crystal, system, theory, remark, "initial-state C 1s binding-energy shift caused by the defect (one atom 3.0 Å from the defect's centre, the higher in value of 2 sorts there) [eV]", initial-state C 1s binding-energy shift caused by the defect (one atom 3.1 Å from the defect's centre) [eV], initial-state N 1s binding-energy shift caused by the defect (one atom 3.1 Å from the defect's centre) [eV], initial-state Si 2p binding-energy shift caused by the defect (one atom 3.2 Å from the defect's centre) [eV], initial-state O 1s binding-energy shift caused by the defect (mean over 2 atoms 3.3 Å from the defect's centre) [eV], initial-state O 1s binding-energy shift caused by the defect (one atom 3.5 Å from the defect's centre) [eV]
SiO₂/4H-SiC(112̄0) structure after nitridation, "C dangling bond (backed by three Si) (charge -1; 0.7 Å into the 4H-SiC from the interface; nearest its centre are C at 0.0 Å, Si at 1.8 Å and Si at 1.8 Å) in a stack", PBEsol on HSE06 geometries, atoms' shifts narrowly missed their lab check; one small model of the interface, -0.56, -0.56, -0.59, -0.56, -0.65, -0.56